DFT results

Cr4GaLiO8 (F-43m); r2SCAN+U; net magnetic moment μ 0.00 Bohr magnetons per atom
BaPo2Ra (Fd-3m); r2SCAN; net magnetic moment μ 0.00 Bohr magnetons per atom
Ag2GdIn (Fm-3m); PBE; net magnetic moment μ 0.00 Bohr magnetons per atom
CaF3K (P4/mmm); r2SCAN; net magnetic moment μ 0.00 Bohr magnetons per atom